DFT results

- stannite Cu2ZnSiTe4 (I-42m), at 6 GPa: evGW0@r2SCAN calculated band-gap energy 1.05 eV [experimental value: Cu2ZnSiTe4 (stannite, I-42m) at ambient pressure: band gap 1.47 eV (300 K, direct)]
- BaLaPd2Sb2 (P-3m1, trigonal): DFT (PBEsol) unit cell dimension a 4.561 angstrom, cell length c 8.944 angstrom, mass per unit volume 7.549 g cm⁻³, average nearest-neighbor distance ⟨d_NN⟩ 2.901 angstrom
- ZrW2B2 (I4/mmm, tetragonal): TM mean atomic volume 13.0 Å^3/atom
- Rb2TaF4 (Fmmm): HSE06 hybrid DFT mean atomic volume 19.2 Å^3/atom
- MgCdO2 (R3m, rhombohedral): PET-MAD-S 1.6 (machine-learned potential) (remark: without LO-TO splitting) top zone-centre optical mode 564 cm^-1
- LiHgBiF6 (P3, trigonal), uniaxial [0001] strain of -0.5%: DFT (PBEsol) static k value 28.1
- NiCuP2 (P-3m1, trigonal): DFT-LDA (remark: without LO-TO splitting) top zone-centre optical mode 323 cm^-1
- alpha-SnS (Pnma), -3.6% biaxial strain in the (010) plane, other dimensions held: r2SCAN meta-GGA average nearest-neighbor distance ⟨d_NN⟩ 2.627 angstrom, smallest first-neighbour distance of sulfur 2.627 angstrom, maximum first-shell bond length around sulfur 2.637 angstrom